Compound	System	Functional	Remark	Result
O vacancy with 2 added H atoms near the amorphous Al2O3/amorphous InGa3Zn2O8 interface	4.9 Å from interface 1 on the amorphous InGa3Zn2O8 side	hybrid DFT (HSE06)	one site in one model; a lower structure may be missing; the passivant doesn't stay bonded at the defect; a nearby site is lower; a lower state of another sort isn't counted; includes a wider rearrangement of the stack; an unsure charge correction; not checked against measurements	binding energy of 2 H relative to free atoms (positive = bound), with the Fermi level at the valence band maximum of amorphous InGa3Zn2O8 10.92 eV; energy released on binding 2 free H atoms, for E_F at mid-gap of amorphous InGa3Zn2O8 8.06 eV
gaseous IrMeF3	name: trifluoro(methyl)iridium	ωB97M-V//ωB97X-D3(BJ)	a ground state's spin is unsure	Ir(5d) character of the hole left by vertical ionisation 40 %; C(2p) character of the hole left by vertical ionisation 25 %; F(2p) character of the hole left by vertical ionisation 25 %; root-mean-square radius of the orbital emptied on vertical ionisation 1.7 angstrom
a-Al2O3 (7.2 F/nm²)	surface F atom (bonded to Al, and to Al of the adsorbate; 0.4 Å above the adsorbate-free surface's top heavy atom) beside intact adsorbed AlEt3, surface concentration Γ = 0.90 nm⁻²	r2SCAN ΔSCF on r2SCAN+rVV10 geometries	its lab check passed, but had no case like this; one small patch, and a learned potential made the glass; the surface is metastable, as it has a lower form; partly dissociated, with a bond stretched by over 18%; a bond of the surface opens	BE(F 1s) relative to E_vac of the surface prior to adsorption (single-line experimental calibration) 693.71 eV
bilayer of α-In2Se3 (fourfold side up) on α-In2Se3 (fourfold side down) midway between AbBcA BaCcB and AbBcA CbAaC stacking	+1% in-plane biaxial strain, sites labeled bottom to top, uppercase for anions and lowercase for cations	rev-vdW-DF2	not checked against measurements; sensitive to the choice of valence shells	stacking energy with respect to AbBcA BaCcB 25.52 meV per unit cell; interlayer distance between facing atomic planes 3.032 angstrom